| Compound | Symmetry | System | Theory | Result | experiment |
|---|---|---|---|---|---|
| ordered NbSe1.5S1.5 | #6 | - | DFT (PBE) | density 4.91 g/cm^3; E_compound − E_competing phases 53 meV/atom; cohesive energy (E_coh) 4.60 eV per atom; electronic density of states at the Fermi level N(EF) 0.30 per eV per atom | - |
| cadmium dichloride | #166 | - | r2SCAN+rVV10 | density 4.11 g/cm^3; E_compound − E_competing phases -135 meV/atom; cohesive energy (E_coh) 2.75 eV per atom | density = 4.05 g/cm³ (298 K), cohesive energy = 2.53 eV per atom |
| PbSn2GeS4 | #26 | - | r2SCAN meta-GGA | net spin moment 0.0 Bohr magnetons per atom | - |
| YFe2SiC | Cmcm | no spin | r2SCAN meta-GGA | E_f -0.4 eV per atom | - |
| Li2TaN2 | #164 | - | r2SCAN+rVV10 | net spin moment 0.0 Bohr magnetons per atom | - |
| Li3Sn | #166 | - | r2SCAN meta-GGA | atomic volume 18 Å³/atom | - |
| ScHf2ZrN4 | #123 | - | phonons alone in PBEsol, at 300 K | electron λ_mfp(300 K) 8.2 nm | - |
| KLiZnS2 | #156 | - | r2SCAN meta-GGA | electron DOS mass 0.27 m_e; lightest principal electron mass 0.23 m_e; electron effective mass in the heaviest direction 0.44 m_e; CB to CB+1 separation ΔE at the CBM k-point 2.33 eV; valence-band DOS effective mass 3.15 m_e; smallest principal effective mass of holes 1.17 m_e | - |